DFT results

At the HSE06-D3(BJ)//r2SCAN+rVV10 level, the reaction Si2H6 → SiH2(SiH3)* + H* on a-HfO₂ slab with 6.7 surface OH per nm² (1.19 nm² of surface per supercell) (remark: r2SCAN+rVV10 missed its lab check on barriers; a lower path may exist; one patch of a glass that a learned potential made; other bonds change too; the saddle may be that of another motion) shows an activation barrier relative to the adsorbed state of 0.88 eV and an apparent activation energy relative to the separated reactants of 0.09 eV.

According to transition-state theory on r2SCAN+rVV10, the reaction O-H* + Mo(NtBu)2(NMe2)2 → O-Mo(NtBu)2(NMe2)* + HNMe2 (with further changes of bonds; Mo(NtBu)2(NMe2)2 = bis(tert-butylimido)bis(dimethylamido)molybdenum) on TiN(111) + 1 ML O (next-layer N sites) + 1/3 ML H (on O) (lateral cell area 1.62 nm², under 10 Pa of gas) (remark: this method missed its lab check on sticking probabilities; a structure isn't fully relaxed; an upper limit; no saddle was found; other bonds change too) has a log10 of the net rate per site in s⁻¹ at 150 °C, ignoring competing reactions of 4.2, a log10 of the net rate per site in s⁻¹ at 250 °C, ignoring competing reactions of 4.1, a log10 of the net rate per site in s⁻¹ at 350 °C, ignoring competing reactions of 4.1 and a log10 of the net rate per site in s⁻¹ at 450 °C, ignoring competing reactions of 4.0.